Formula	Symmetry	System	Functional	Result
Ta2ReS6	Cm, No. 8	-	vdW-DF-C09	formation energy from the elements -1.33 eV atom⁻¹
scandium(III) selenide	Fddd, No. 70	-1.5% uniaxial strain along [001]	BEEF-vdW	hole effective mass (harmonic mean over directions) 0.322 m_e; elastic strain energy 1.555 meV atom⁻¹; σ_uniaxial (tensile > 0) -1.302 GPa